Simulation summary

Formula	Space group	Method	CIE L*	a*	Yellowness (b*)	C* (CIELAB color)
Ca₃Mg₂In	P4/mmm	DFT-r2SCAN	83	-3	5	5